Simulation summary

H/Si(111) (1 ML, one H on each top Si), reacted NF3 (split into F2N (on Si) and F (on Si)), adsorption density 0.87 nm⁻² by r²SCAN on r²SCAN+rVV10 geometries (remark: other products may be lower) -> shift of the vacuum level by the adsorbate (relative to the adsorbate-free surface) 0.62 eV
amorphous ZrO2, one Ne atom, at one cell's lowest site, centred 2.18 Å from the nearest atom of the undisturbed glass, closest contact Ne to O 2.39 Å by PBE0-D3(BJ) on r²SCAN+rVV10 geometries (remark: not checked against measurements; a learned potential made the glass) -> solution energy (from the free gas, negative if bound) 0.80 eV
gas-phase CHF2CF2⁺ production via e⁻ + CHF2CF2CHF2 → CHF2CF2⁺ + CHF2 + 2e⁻, parent molecule: 1,1,2,2,3,3-hexafluoropropane by B2GP-PLYP-D3(BJ)//ωB97X-D3(BJ) (remark: this method's mean absolute error is over its lab check's limit) -> thermochemical threshold energy at 0 K 12.75 eV
Si0.5Ge0.5(100)-(2×1) slab with every dimer atom bonded to a single Cl, etch step Cl2(g) → 2 Cl (together on the site's own Si), with the surface's Ge-Si (the named bond) and Si-Cl parted (the first reaction of Cl2 near the Si-Ge back bond of (*Ge)(*Si)SiCl2; once the site has reacted with 1 Cl2), 1.22 nm² surface cell by HSE06-D3(BJ)//r²SCAN+rVV10 (remark: r2SCAN+rVV10 missed its lab check on barriers; a higher saddle may lie on the way; another bond may react more easily; includes the strain of a crowded layer; one random arrangement of the alloy) -> activation barrier (from the adsorbed state) 0.90 eV, transition-state energy (relative to the separated reactants) 0.68 eV, reverse barrier 2.84 eV, overall barrier (largest rise from any state to a later one) 0.90 eV
wurtzite GaN in P63mc, N on Ga's site, charge +3, spin 1/2, about Cs symmetry, nucleus: Ga with 4 N at 1.93 to 1.97 Å, 4.96 Å from the atom with the most spin by DD-PBE0 on HSE06 geometries (remark: rough, as it's sensitive to the k-mesh; the isotropic part lacks core polarization) -> isotropic ⁶⁹Ga hyperfine coupling a -4.25 MHz, axial ⁶⁹Ga hyperfine coupling b (A∥ = a + 2b) 0.42 MHz
freestanding HfO2 membrane with (100) faces and 6 cation layers, derived from the monoclinic P21/c polymorph, pristine surface, (2×1) cell by HSE06 on r²SCAN+rVV10 geometries (remark: this method missed its lab check; the k-mesh can miss a band edge) -> ionisation energy (from the bulk band edge, mean of both faces) 8.67 eV
bare W(110) surface, reaction MoCl5 → MoCl4* + Cl* at a full inhibitor layer of hexanethiol (bound by HexSH → C6H13S* + ½ H2; 6.1 per nm²), lateral cell area 1.48 nm², under 10 Pa of gas by transition-state theory on optB88-vdW//r²SCAN+rVV10 (remark: not checked against measurements; each molecule is taken to wait as the bound ion; from a constrained structure, not a true saddle; the adsorbed precursor is ionized, so this holds only at about one per cell; the final products' energy is unknown; the inhibitors move aside, over an unknown barrier; the top may be a constrained point on the way into the layer; with estimated vibrations) -> log10 of the net rate per site in s⁻¹, ignoring competing reactions (250 °C) -28.1, log10 of the net rate per site in s⁻¹, ignoring competing reactions (400 °C) -22.0, log10 of the net rate per site in s⁻¹, ignoring competing reactions (550 °C) -18.1
orthorhombic antipolar ZrO2 (space group No. 61, Pbca) containing calcium on 3.12% of its cation sites and charge-balancing oxygen vacancies on 1.56% of its O sites, ε_xx = ε_yy = 0% referred to the polar phase's (111) plane, this phase's own lowest-energy orientation, one SQS realization, Zr31CaO63 by r²SCAN+rVV10 -> effective coordination number of Ca 6.0, mean bond length of Ca 2.309 Å, effective coordination number of Zr 6.7, mean bond length of Zr 2.148 Å, effective coordination number of O 3.4, mean bond length of O 2.149 Å
potassium–copper neutral-atom pair in isolation, b = 0 trajectory on the lowest electronic state found, as a function of relative translational energy by scalar-relativistic CCSD(T) (remark: not checked against measurements) -> distance of closest approach (at 1000 eV) 0.508 Å, distance of closest approach (at 3000 eV) 0.3385 Å
glassy SiO2 of low density, one triplet O2 molecule, passing through one cell's bottleneck ring (9 Si, 9 O), centered 2.63 Å from the nearest glass atom before insertion, nearest contact O···O = 2.74 Å by rev-vdW-DF2 on r²SCAN+rVV10 geometries (remark: not checked against measurements; the glass is a bond-switching model; the search can miss sites where the gas takes an electron or reacts) -> barrier to permeation (highest point of the easiest path through the glass, relative to the free gas) -0.05 eV, barrier to diffusion (highest point of the easiest path through the glass, relative to the lowest site) 0.16 eV
Rh(CH2CHCH)* → Rh* + CH2CHCH* on the Al/Rh-terminated (110) surface of RhAl by r²SCAN+rVV10//rev-vdW-DF2 (remark: the same calculation in rev-vdW-DF2 missed its lab check) -> activation barrier from the adsorbed reactant 0.96 eV
intermediate of the gas-phase silylation Ir(MeCp)(cod) + SiH4 → Ir(SiH3)(cod) + MeCpH, singlet, whose only reacting bonds are the old Ir-C and the new Ir-Si; MeCpH: 1-methylcyclopentadiene, cod: 1,5-cyclooctadiene by ωB97X-D3(BJ) -> H-C distance (bond that the reaction forms) 2.59 Å, H-C Mayer bond order (bond that the reaction forms) 0.00